Crystal & System & Theory & Remark & Result \\
\hline
reaction Rh(cod)(Cp)* → Rh(Cp)* + cod* on Rh(111) precovered with 7.6 O per nm² & 1.57 nm² cell, cod: 1,5-cyclooctadiene & harmonic transition-state theory on RPBE//rev-vdW-DF2 & the layer rearranges into a higher form than its reference, and a lower one may exist; the layer has a lower arrangement that the search missed; the saddle has no imaginary mode on a rigid slab; the search may have missed a lower arrangement of the layer; DFT didn't follow the whole path; may be too fast, as any rise to the separated fragments isn't counted; the reactant is unbound in this method, so this means little & lg(k_fwd/s⁻¹) at 200 °C -13.7; lg(k_fwd/s⁻¹) at 300 °C -9.1; lg(k_fwd/s⁻¹) at 400 °C -6.0 \\
monoclinic HfO2(-111) hydroxylated to 2.3 bridged and 2.3 terminal OH groups/nm² & surface O atom (bonded to 3 Hf, and to Al of the adsorbate; 1.6 Å below the adsorbate-free surface's top heavy atom) beside the adsorbed product of the step O-H* + O-AlMe(OiPr)* → (O)2Al(OiPr)* + CH4 (earlier: AlMe2(OiPr) monomer binds at O-H and loses Me as CH4), θ = 0.76 nm⁻² & r2SCAN on r2SCAN+rVV10 geometries & the product may have lower forms & ground-state Bader charge of O -1.44 e; Q_Bader of O (final state, incl. core-hole charge) -0.87 e \\
AbBcBbA BcCaCcB-stacked bilayer WSi2N4 with parallel layer orientation & 1 GPa out-of-plane compression, bottom-to-top site notation, anions capitalized & HSE06-D3(BJ) on r2SCAN+rVV10 geometries & not checked against measurements & ΔV (top vacuum − bottom vacuum) 159.3 mV \\
a-InGaZnO (In:Ga:Zn = 1:4:1) & O atom (bonded to 1 Ga and 2 Zn; 3.04 Å from the defect) at an O vacancy (charge 0; the missing O was bonded to 1 In and 2 Ga; nearest metals In at 1.2 Å, Ga at 1.6 Å, Ga at 3.2 Å, Ga at 3.3 Å and Ga at 3.4 Å) & LAK on r2SCAN geometries & such values missed their lab check; a learned potential made the glass; includes a lasting rearrangement of the glass & C_Q (e²qQ/h) of ¹⁷O 5.86 MHz \\